According to r²SCAN, In at the coincidence interface of Ru(0001) with β-Si3N4(0001) (most stable site, one solute atom per 1.58 nm², matched at 25:3 surface cells, rotated by 30°, Si3N4 strained by 2.6% and 2.6%) (remark: an idealized interface, with no sites tried inside the Si3N4) has a shortest In-Ru distance from the solute of 2.69 Å, a shortest In-N distance from the solute of 2.72 Å, a shortest In-Si distance from the solute of 3.38 Å, a Bader charge of the In solute of 0.75 e, a Hirshfeld magnetic moment of the In solute of 0.00 μB and a Voronoi volume of the In solute of 16.2 Å³.